SiH2F2* → SiHF2* + H* step on ZrSi2(021) with Si termination and axes c < a < b by harmonic transition-state theory on optB88-vdW//rev-vdW-DF2 (remark: the same calculation in rev-vdW-DF2 missed its lab check on barriers; DFT didn't follow the whole path) => log10 of the forward rate constant in s⁻¹ at 200 °C 9.6, log10 of the forward rate constant in s⁻¹ at 300 °C 10.0, log10 of the forward rate constant in s⁻¹ at 400 °C 10.3, log10 of the reverse rate constant in s⁻¹ at 300 °C, per site at unit coverages 1.3, log10 of the reaction probability per incident gas molecule at 300 °C -3.1
HCOOH* → HCOO* + H* on Rh(111) with 2.5 Me-amd per nm², 1.57 nm² cell, Me-amd: N,N'-dimethylacetamidinate by harmonic transition-state theory on optB88-vdW//rev-vdW-DF2 (remark: the same calculation in rev-vdW-DF2 missed its lab check on clean surfaces' barriers) => log10 of the forward rate constant in s⁻¹ at 200 °C 9.0, log10 of the forward rate constant in s⁻¹ at 300 °C 9.5, log10 of the forward rate constant in s⁻¹ at 400 °C 9.9, log10 of the reverse rate constant in s⁻¹ at 300 °C, per site at unit coverages 5.7
reaction Ir(acac)(CO)2* → Ir(CO)2* + acac* on Ir(211) precovered with 7.7 NH per nm², 1.82 nm² cell, acac: acetylacetonate by harmonic transition-state theory on r2SCAN+rVV10//rev-vdW-DF2 (remark: the same calculation in rev-vdW-DF2 missed its lab check on clean surfaces' barriers; it may split as it lands; may be too fast, as any rise to the separated fragments isn't counted) => log10 of the forward rate constant in s⁻¹ at 200 °C 9.0, log10 of the forward rate constant in s⁻¹ at 300 °C 9.7, log10 of the forward rate constant in s⁻¹ at 400 °C 10.2
H-elimination step Mo((CH3)3CN)2(N(CH3)2)2* → Mo((CH3)3CN)2(CH3NCH2)(N(CH3)2)* + H* on an Mo(110) surface carrying 14.3 Zn atoms nm⁻², A = 1.75 nm² by harmonic transition-state theory on rev-vdW-DF2 (remark: this method missed its lab check on clean surfaces' barriers; may be too fast, as any rise to the separated fragments isn't counted) => log10 of the forward rate constant in s⁻¹ at 200 °C -0.1, log10 of the forward rate constant in s⁻¹ at 300 °C 2.4, log10 of the forward rate constant in s⁻¹ at 400 °C 4.2, log10 of the reaction probability per incident gas molecule at 300 °C -10.3
reaction Ru(dmpd)2* → Ru(CH3C(CH)CHC(CH2)CH3)(dmpd)* + H* on Ru(0001) precovered with 1.3 dmpd per nm², 1.59 nm² cell, dmpd: 2,4-dimethylpentadienyl by harmonic transition-state theory on rev-vdW-DF2 (remark: this method missed its lab check on clean surfaces' barriers; may be too fast, as any rise to the separated fragments isn't counted) => log10 of the forward rate constant in s⁻¹ at 200 °C 11.8, log10 of the forward rate constant in s⁻¹ at 300 °C 12.2, log10 of the forward rate constant in s⁻¹ at 400 °C 12.5
loss of CO from adsorbed RuCl2(CO)3, giving RuCl2(CO)2* and CO*, on Al-terminated RuAl(100) already carrying 5.6 CH3 per nm², A = 1.07 nm² by harmonic transition-state theory on r2SCAN+rVV10//rev-vdW-DF2 (remark: the same calculation in rev-vdW-DF2 missed its lab check on clean surfaces' barriers; the layer rearranges into a higher form than its reference, and a lower one may exist; may be too fast, as any rise to the separated fragments isn't counted) => log10 of the forward rate constant in s⁻¹ at 200 °C 2.6, log10 of the forward rate constant in s⁻¹ at 300 °C 4.6, log10 of the forward rate constant in s⁻¹ at 400 °C 6.0
SiHI(a) → SiH(a) + I(a) on Ti5Si3(0001)-Si/Ti by harmonic transition-state theory on r2SCAN+rVV10//rev-vdW-DF2 (remark: the same calculation in rev-vdW-DF2 missed its lab check on barriers; run without spin, with rev-vdW-DF2's change with spin added; the program warned about an electronic state; the barrier may be far too high, as the top wasn't joined to the reactant; no saddle, as the path falls straight to the products) => log10 of the forward rate constant in s⁻¹ at 200 °C 3.4, log10 of the forward rate constant in s⁻¹ at 300 °C 5.1, log10 of the forward rate constant in s⁻¹ at 400 °C 6.2, log10 of the reverse rate constant in s⁻¹ at 300 °C, per site at unit coverages -4.8
reaction Co(tmeda)Cl2* → Co(tmeda)Cl* + Cl* on Co/Si-terminated CoSi2(110), tmeda: tetramethylethylenediamine by harmonic transition-state theory on r2SCAN+rVV10//rev-vdW-DF2 (remark: the same calculation in rev-vdW-DF2 missed its lab check on barriers) => log10 of the forward rate constant in s⁻¹ at 200 °C 13.0, log10 of the forward rate constant in s⁻¹ at 300 °C 13.1, log10 of the forward rate constant in s⁻¹ at 400 °C 13.1, log10 of the reverse rate constant in s⁻¹ at 300 °C, per site at unit coverages 6.9, log10 of the reaction probability per incident gas molecule at 300 °C 0.0
the reaction CH3CCH* → CH2CCH* + H* on Mo/Si-terminated tetragonal MoSi2(110) by harmonic transition-state theory on rev-vdW-DF2 (remark: this method missed its lab check on barriers) => log10 of the forward rate constant in s⁻¹ at 200 °C 4.5, log10 of the forward rate constant in s⁻¹ at 300 °C 6.0, log10 of the forward rate constant in s⁻¹ at 400 °C 7.0, log10 of the reverse rate constant in s⁻¹ at 300 °C, per site at unit coverages 9.5, log10 of the reaction probability per incident gas molecule at 300 °C 0.0
reaction NiCp2* + H* → Ni(Cp)* + CpH* on Ni(111) by harmonic transition-state theory on r2SCAN+rVV10//rev-vdW-DF2 (remark: the same calculation in rev-vdW-DF2 missed its lab check on barriers; its magnetic state may differ from rev-vdW-DF2's; the path may rise further; only an estimate, as no saddle converged) => log10 of the forward rate constant in s⁻¹ at 200 °C, per site at unit coverages 6.2, log10 of the forward rate constant in s⁻¹ at 300 °C, per site at unit coverages 7.2, log10 of the forward rate constant in s⁻¹ at 400 °C, per site at unit coverages 7.9, log10 of the reverse rate constant in s⁻¹ at 300 °C, per site at unit coverages -0.5
reaction Ti(CH3)2Cp2* → Ti(CH3)2(Cp)* + (Cp)* on Si-terminated C54-TiSi2(111) precovered with 8.8 Cl per nm², A = 1.82 nm² by harmonic transition-state theory on rev-vdW-DF2 (remark: this method missed its lab check on clean surfaces' barriers; the surface itself rearranges; the layer rearranges into a lower form than its reference; the barrier may be far too high, as the path may not begin at the reactant's lowest pose; counts from the reactant's rearranged layer; the top may be too high, as its layer is in a higher form than the reactant's; may include a further rebuilding of the surface; a lower path may have been missed; only an estimate, as no saddle converged; may be too fast, as any rise to the separated fragments isn't counted) => log10 of the forward rate constant in s⁻¹ at 200 °C -6.9, log10 of the forward rate constant in s⁻¹ at 300 °C -3.4, log10 of the forward rate constant in s⁻¹ at 400 °C -0.9
reaction AlH(N(CH3)2)2* → Al(N(CH3)2)2* + H* on Al/Cu-terminated θ-CuAl2(101) by harmonic transition-state theory on r2SCAN+rVV10//rev-vdW-DF2 (remark: the same calculation in rev-vdW-DF2 missed its lab check on barriers) => log10 of the forward rate constant in s⁻¹ at 200 °C 9.9, log10 of the forward rate constant in s⁻¹ at 300 °C 10.7, log10 of the forward rate constant in s⁻¹ at 400 °C 11.3, log10 of the reverse rate constant in s⁻¹ at 300 °C, per site at unit coverages 10.9, log10 of the reaction probability per incident gas molecule at 300 °C 0.0
reaction AlH2(Me-amd)* → AlH2* + Me-amd* on Al-terminated NiAl(100), Me-amd: N,N'-dimethylacetamidinate by harmonic transition-state theory on r2SCAN+rVV10//rev-vdW-DF2 (remark: the same calculation in rev-vdW-DF2 missed its lab check on barriers; the barrier may be far too high, as the path may not begin at the reactant's lowest pose) => log10 of the forward rate constant in s⁻¹ at 200 °C 4.4, log10 of the forward rate constant in s⁻¹ at 300 °C 6.1, log10 of the forward rate constant in s⁻¹ at 400 °C 7.3, log10 of the reverse rate constant in s⁻¹ at 300 °C, per site at unit coverages 7.2, log10 of the reaction probability per incident gas molecule at 300 °C 0.0
reaction Ni(CH2CHCH2)(Cp)* → Ni(Cp)* + CH2CHCH2* on Ni-terminated δ-Ni2Si(100) (axes b < a < c) by harmonic transition-state theory on RPBE//rev-vdW-DF2 (remark: an adsorbate's ring lies on the surface, and has nearly left its metal; the saddle is mainly another motion than the bond's breaking) => log10 of the forward rate constant in s⁻¹ at 200 °C 11.4, log10 of the forward rate constant in s⁻¹ at 300 °C 11.7, log10 of the forward rate constant in s⁻¹ at 400 °C 11.9
Si2Cl6* dissociation to SiCl2SiCl3* + Cl* on the Co/Si termination of CoSi(100), EtCp-precovered at 1.9 nm⁻², A = 1.56 nm² by harmonic transition-state theory on rev-vdW-DF2 (remark: this method missed its lab check on clean surfaces' barriers; may be too fast, as any rise to the separated fragments isn't counted) => log10 of the forward rate constant in s⁻¹ at 200 °C 11.8, log10 of the forward rate constant in s⁻¹ at 300 °C 11.9, log10 of the forward rate constant in s⁻¹ at 400 °C 12.1, common logarithm of the reaction probability per surface collision from the gas phase at 300 °C, layer blocking not included 0.0
loss of SiH3 from adsorbed SiH3CH3, giving CH3* and SiH3*, on Si-terminated NbSi2(10-12) already carrying 3.9 N(CH3)2 per nm², A = 1.53 nm² by harmonic transition-state theory on rev-vdW-DF2 (remark: this method missed its lab check on clean surfaces' barriers; an adsorbed state may be short-lived; the surface itself rearranges; the layer rearranges into a higher form than its reference, and a lower one may exist) => log10 of the forward rate constant in s⁻¹ at 200 °C -11.1, log10 of the forward rate constant in s⁻¹ at 300 °C -7.5, log10 of the forward rate constant in s⁻¹ at 400 °C -4.9